An ultrathin sheet of GeP (#12) (1-layer) was studied in LDA, where its CBM effective mass equals 0.26 m0.
GaF3 (#221) was studied in PBE+D3(BJ), where its CBM effective mass equals 0.42 m0.
Within PBEsol, AlSc2GaO6 (#146) is found to have a CBM effective mass of 0.59 m0.
Within PBE+D3(BJ), Mo3WSe3S3Te2 (#6) is found to have a CBM effective mass of 0.49 m0.
Within PBEsol, AlInSc3N5 (Imm2) (remark: doubtful) is found to have a CBM effective mass of 0.39 m0.
An ultrathin sheet of SnGeSSe (#26) (1-layer) was studied in LDA, where its CBM effective mass equals 0.52 m0.
Within r2SCAN+D3(BJ), InAl3As2Sb2 (#42) is found to have a CBM effective mass of 0.14 m0.
Within RPBE, Nb3TaN4 (#5) (remark: doubtful) is found to have a CBM effective mass of 0.55 m0.
Within PBE+D3(BJ), an ultrathin sheet of Sn2TiS6 (#12) (2 ML) is found to have a CBM effective mass of 1.01 m0.
Within LDA, an ultrathin sheet of SiS2 (#14) (3 ML) is found to have a CBM effective mass of 0.78 m0.
PtSnS2Se2 (#10) was studied in rev-vdW-DF2 (remark: doubtful: the gap is so narrow that the bands may be inverted), where its CBM effective mass equals 0.26 m0.
KCsTe3 (#36) was studied in PW91, where its CBM effective mass equals 0.66 m0.
Within revPBE+D3, ZnCdBe2Se4 (#8) is found to have a CBM effective mass of 0.18 m0.
Within PBEsol, SnSiO4 (#7) is found to have a CBM effective mass of 0.60 m0.
GaIn5Se6 (#8) was studied in LDA (remark: doubtful: the gap is so narrow that the bands may be inverted), where its CBM effective mass equals 0.06 m0.
Within LDA, CdHg3I5Br3 (Pmm2) is found to have a CBM effective mass of 0.18 m0.
An ultrathin sheet of HgMgI4 (#11) (2 ML) was studied in MS2, where its CBM effective mass equals 0.39 m0.
Within rev-vdW-DF2, an ultrathin sheet of ZrHf3S5Se3 (#6) (1-layer) is found to have a CBM effective mass of 0.35 m0.
Within PBEsol, NaBiCl4 (C2/m) (remark: doubtful) is found to have a CBM effective mass of 0.84 m0.
ThS3 (#11) was studied in r2SCAN+D3(BJ), where its CBM effective mass equals 0.79 m0.
Mg6SiSnGe (Imm2) was studied in LAK (remark: doubtful), where its CBM effective mass equals 0.22 m0.
Al3Ga2Sc3N8 (#6) was studied in mBJ, where its CBM effective mass equals 0.37 m0.
An ultrathin sheet of 2H-WTe2 (#194) (1-layer) was studied in LDA, where its CBM effective mass equals 0.33 m0.
Within PBE, MoRb4Se2S2 (#35) (remark: doubtful) is found to have a CBM effective mass of 1.02 m0.